First-principles data

Mn$_{3}$CoSi (P2$_{1}$3); DFT-r2SCAN; fractional change in magnetic moment per fractional change in volume 0.92; bulk modulus 131 GPa
In$_{3}$SnSe$_{4}$ (I4/mmm); r2SCAN+rVV10; cell volume per atom 25.3 Å³/atom